{"compound": "theta-aluminium oxide", "system": "Hf-N pair (Hf(Al)–N(O)), energetically preferred configuration in each charge state", "method": "DD-r2SCAN", "remark": "not checked against measurements", "P_min (q = 0), lowest principal value of the elastic dipole tensor Pij (P > 0 for expansion) [eV]": 15.3, "intermediate principal elastic dipole component, charge 0 (sign convention: positive = expansive) [eV]": 18.3, "largest principal value of the elastic dipole tensor in charge state 0 (positive for lattice expansion) [eV]": 19.6}
{"compound": "monoclinic HfO2", "space_group": "P21/c", "system": "Nb on Hf's site next to interstitial N, in its lowest form at each charge", "method": "HSE06", "remark": "not checked against measurements", "P_min (q = 0), lowest principal value of the elastic dipole tensor Pij (P > 0 for expansion) [eV]": -3.4, "intermediate principal elastic dipole component, charge 0 (sign convention: positive = expansive) [eV]": 3.0, "largest principal value of the elastic dipole tensor in charge state 0 (positive for lattice expansion) [eV]": 8.2}